Simulation summary

Task: estimate the r2SCAN result for As substituting for Fe (site 2 of 2) in 6H-BaFeO3 (space group P63/mmc) (1 in 6).
Answer: lattice constant a 5.641 Å, lattice constant c 13.71 Å, mean distance from the doped site to its 6 nearest neighbours 1.858 Å and change in volume per atom 0.876 %